{"compound": "cubic diamond (C)", "system": "(Hᵢ + Ge_C) complex, M_tot = 0 μ_B at q = +1, M_tot = 1 μ_B at q = 0", "method": "r²SCAN", "remark": "it has rearranged away from the named sites; the pair isn't bound at some charges; such values missed their lab check", "FWHM at 0 K of the luminescence from electron capture by a centre of charge +1 [eV]": 0.51, "full width at half maximum of the emission band at 0 K for hole capture at charge 0 [eV]": 0.17}
{"compound": "monoclinic HfO₂", "system": "(Cuᵢ + La_Hf) complex, M_tot = 0 μ_B at q = 0, M_tot = 1 μ_B at q = -1, metastable state at q = 0", "method": "r²SCAN", "remark": "one charge is never the lowest (negative U); the host also self-traps holes; such values missed their lab check", "full width at half maximum of the emission band at 0 K for hole capture at charge -1 [eV]": 0.54}
{"compound": "HfZrO₄", "space_group": "Pc, No. 7", "system": "(V_O + V_O) complex, Hf2Zr1-coordinated O site (⟨d⟩ 2.11 Å) and Hf2Zr2-coordinated O site (⟨d⟩ 2.19 Å), net magnetization 1 μB at charge +3, 0 μB at charge +2, charge +3 in a metastable form", "method": "HISS", "remark": "one charge is never the lowest (negative U); the pair isn't bound at some charges; such values missed their lab check", "FWHM at 0 K of the luminescence from electron capture by a centre of charge +3 [eV]": 0.50}
{"compound": "monoclinic ZrO₂", "space_group": "P2₁/c, No. 14", "system": "As_O defect, on O bonded to 3 Zr at 2.09 Å on average, magnetization 1 μB per cell at charge 0 and 0 μB per cell at charge -1", "method": "HSE", "remark": "it has rearranged away from the named sites; one charge is never the lowest (negative U); such values missed their lab check", "FWHM at 0 K of the luminescence from electron capture by a centre of charge 0 [eV]": 0.49}